Task: estimate the r²SCAN result for Si at the Σ7 (321)[-111] symmetric tilt grain boundary in fcc Cu (substituting for Cu 1.1 Å from the boundary plane, one solute atom per 0.96 nm²) (remark: this method missed its lab check).
Answer: E_seg vs. substitutional solute in bulk Cu (E_seg < 0: segregation favored) -0.13 eV

Q: What does r²SCAN give for Ti at the Ta-terminated Cu(111)/B1-TaN(111) coincidence interface (substitution at the most compressed Cu site, coverage one solute per 0.72 nm², 13 and 9 surface cells matched, relative rotation 13.9°, TaN strained -2.3% and -2.3%) (remark: not checked against measurements; an idealized interface, with no sites tried inside the TaN; the partner has distorted)?
A: The E_seg vs. substitutional solute in bulk Cu (E_seg < 0: segregation favored) is 0.03 eV.

Q: What does RPBE give for Bi at the coincidence-site interface joining Cu(001) to TiN(001) (interfacial solute density of one atom per 0.83 nm², 13:9 surface cells in coincidence at 33.7°, TiN side strained by 1.5% and 1.5%) (remark: not checked against measurements; an idealized interface, with no sites tried inside the TiN)?
A: The segregation energy at the preferred site with respect to the substitutional position in bulk Cu (negative = exothermic) is -1.26 eV.

Task: estimate the r²SCAN result for Ta at the Cu(111)/C-terminated 3C-SiC(-1-1-1) coincidence interface (substitution at the most compressed Cu site, coverage one solute per 0.72 nm², 13 and 9 surface cells matched, relative rotation 13.9°, SiC strained -1.4% and -1.4%) (remark: not checked against measurements; an idealized interface, with no sites tried inside the SiC).
Answer: E_seg vs. substitutional solute in bulk Cu (E_seg < 0: segregation favored) -0.52 eV